DFT results

NpTl2O2Cl4 in C2/m, #12 was studied in r2SCAN+U, where its electrons per atom (filled shells, Tl 6s) equals 1.9, its band centre from the valence band top (filled shells, Tl 6s) equals -2.65 eV, its electrons per atom (filled shells, Tl 6p) equals 0.5, its band centre from the valence band top (filled shells, Tl 6p) equals -1.99 eV, its electrons per atom (filled shells, Np 6d) equals 1.8 and its band centre from the valence band top (filled shells, Np 6d) equals -3.16 eV.
BaAgCmSe3 in Cmcm, #63 was studied in r2SCAN+rVV10, where its electron mass (along a) equals 0.52 m_e, its electron mass (along b) equals 1.0 m_e and its electron mass (along c) equals 1.1 m_e.
Within r2SCAN+rVV10, AuTlBr3 in Cmc21, #36 is found to have a plasma frequency of 2.88 eV, a rms Fermi velocity of 9.77 ×10⁵ m/s, a resistivity times mean free path of 57.8 ×10⁻¹⁶ Ω m², a lowest plasma frequency of 0.17 eV, a highest plasma frequency of 4.98 eV and a resistivity times mean free path along best axis of 19.4 ×10⁻¹⁶ Ω m².
CrBaCsO4 in P21/m, #11 was studied in r2SCAN+U, where its mean electron mass equals 5.20 electron masses.